Magnesium-vacancy-assisted migration of magnesium-site gallium in MgO (magnesium oxide) (1- charge state) was studied in DFT-HSE06, where its Em (3D) equals 2.01 eV and its highest TS energy among impurity hops equals 1.91 eV.